Ga2GeS [I-42d]
functional: r2SCAN+D3(BJ)
mean electron mass: 0.09 electron masses

BaPbLu4O8 [Amm2]
functional: GGA-PBEsol
mean electron mass: 0.69 electron masses

LiCd2GaS4 [I-42m]
functional: GGA-PBEsol
mean electron mass: 0.21 electron masses

SnSiO4 [P2221]
functional: r2SCAN meta-GGA
mean electron mass: 0.65 electron masses